DFT results

Formula & Symmetry & Case & Method & Remark & Result \\
\hline
LiTaRuSi & F-43m, No. 216 & Si$_\text{Ru}^{0}$ center, 32-atom supercell & HSE06 & doubtful: the moment doesn't fit the electron count, so bands are partly filled on this k-mesh & computed gap between filled and empty levels 0.000 eV; net spin moment of the cell 3.5 μB; largest spin moment on one atom 0.447 μB \\
CsGdMnSe$_{3}$ & Cmcm, No. 63 & Sb$_\text{Se}$ center (next to 2 Mn), site fraction 1/18 & PBEsol & not the ground state & computed gap between filled and empty levels 0.000 eV \\
titanite-type CaGe2O5 & C2/c & Co substituting for Ge (6-fold site), 1 in 8 & r²SCAN & - & computed gap between filled and empty levels 0.995 eV \\
stannite-type Cu₂HgSnTe₄ & - & substitutional rhenium on the mercury site, 1 in every 4 substituted & r2SCAN+D3(BJ) & doubtful: the moment doesn't fit the electron count, so bands are partly filled on this k-mesh & computed gap between filled and empty levels 0.000 eV \\
2H-MoSe$_{2}$ & - & Ca$_\text{Mo}$ center, dopant: Ca, 12.5% & rVV10 & - & computed gap between filled and empty levels 0.000 eV \\
SnGe$_{7}$Se$_{7}$Te & Pmm2, No. 25 & V$_\text{Se}^{0}$ center (site 1 of 5), 32-atom supercell & HISS & - & computed gap between filled and empty levels 0.000 eV \\
WMoSSe$_{3}$ & R3m, No. 160 & F$_\text{S}$ center, site fraction 1/4 & r2SCAN+D3(BJ)-ATM & - & computed gap between filled and empty levels 0.000 eV \\
CsRb2IrO4 & I-4m2 & neutral O vacancy, 32-atom cell & PBEsol & doubtful: the moment doesn't fit the electron count, so bands are partly filled on this k-mesh & computed gap between filled and empty levels 0.000 eV \\